Computed values

| formula | space group | method | result |
|---|---|---|---|
| SrHfO2 | R3m | r2SCAN | calculated band gap 0.6 eV |
| Cd4SSe3 | P3m1, No. 156 | r2SCANh | calculated smallest direct gap 1.694 eV |